{"compound": "magnesium- and hafnium-codoped wurtzite AlN, with 16.7% and 16.7% of cation sites occupied, respectively", "system": "(0001) film at -1% biaxial strain, one quasi-random Al32Mg8Hf8N48 cell, single domain", "method": "PBEsol", "remark": "not checked against measurements", "piezoelectric constant e33 [C/m²]": 2.11, "piezoelectric constant e31 [C/m²]": -0.72, "piezoelectric constant e15 [C/m²]": -0.38, "piezoelectric constant e31,f of a clamped film [C/m²]": -1.80}
{"compound": "outward diffusion of O at the Ru(0001) surface", "system": "1.7 O atoms/nm², from its most stable site up to 2.15 Å deep to that on the surface", "method": "rev-vdW-DF2", "overall barrier (without zero-point energy) [eV]": 0.46, "zero-point correction to the barrier [eV]": -0.04, "rate prefactor (300 °C) [s⁻¹]": 1e+13}
{"compound": "gas-phase electron-impact dissociative ionization In(SH)2 + e⁻ → SH⁺ + In(SH) + 2e⁻", "method": "B2GP-PLYP-D3(BJ)//ωB97X-D3(BJ)", "remark": "not checked against measurements", "thermochemical threshold energy at 0 K [eV]": 11.62}
{"compound": "the aqueous cleavage of the Mo-O bond of MoO2(OH)-OMoO2OH (a cluster model of MoO3) by F⁻", "system": "3 further explicit waters, etchant at 1 mol/L, a path on which the metal first binds the new group", "method": "ωB97M-V/C-PCM//B3LYP-D4", "remark": "this method missed its lab check; the vibrations don't confirm a saddle; the metal has fewer neighbors than in many solids, so may react far more easily than its film; the metal may hold too few waters; ωB97M-V's barriers on metals are below measured ones; forms with a further bridge, which can be much lower, were left out", "Gibbs energy barrier at 25 °C (largest rise from the reactants or any minimum reached first) [kJ/mol]": 36.7, "log10 of the Eyring rate per bond in s⁻¹ (25 °C, 1 mol/L of etchant)": 6.4}
{"compound": "wurtzite-structure AlN with 8.33% of its cation sites occupied by B", "system": "(0001) film at +3% biaxial strain, one quasi-random Al44B4N48 cell, uniform polarization reversal through the layered hexagonal structure", "method": "r²SCAN+rVV10", "remark": "this method missed its lab check; real films switch at far lower fields", "intrinsic coercive field from the path's steepest slope (forward) [MV/cm]": 25.2, "intrinsic coercive field from the path's steepest slope (backward) [MV/cm]": 25.2}
{"compound": "polar o-phase (Pca21) ZrO2 (111) layer between two grounded W (111) contacts", "system": "6 cation planes thick, bcc W strained to fit the film, abrupt single-domain model, polarization counted from cubic fluorite", "method": "r²SCAN+rVV10", "remark": "not checked against measurements", "lower principal strain of the electrode to fit the film (positive if tensile) [%]": -7.2, "higher principal strain of the electrode to fit the film (positive if tensile) [%]": -4.7}
{"compound": "low-density a-InGaZnO4 model with ρ = 5.24 g·cm⁻³", "system": "Ga atom (neighbours O at 1.84, 1.87, 1.92, 2.07 and 2.09 Å; nearest metal Ga at 3.08 Å; 2.52 Å from the defect) at interstitial H (charge +1; as a hydroxyl; nearest metals Ga at 2.4 Å, Ga at 2.5 Å, Ga at 2.5 Å, Ga at 2.6 Å and Zn at 2.8 Å)", "method": "HSE06 on r²SCAN geometries", "remark": "such values missed their lab check; a learned potential made the glass", "quadrupole coupling C_Q of ⁷¹Ga [MHz]": -19.9, "field-gradient asymmetry η": 0.84}
{"compound": "tricarbonyl(1,3-cyclohexadiene)ruthenium adsorbed on bare RuO2(110)", "system": "coverage 0.85 per nm², intact", "method": "rev-vdW-DF2", "remark": "the same calculation in r2SCAN+rVV10 missed its lab check; partly dissociated, with a bond stretched by over 18%", "adsorption energy (negative if bound) [eV]": -1.72}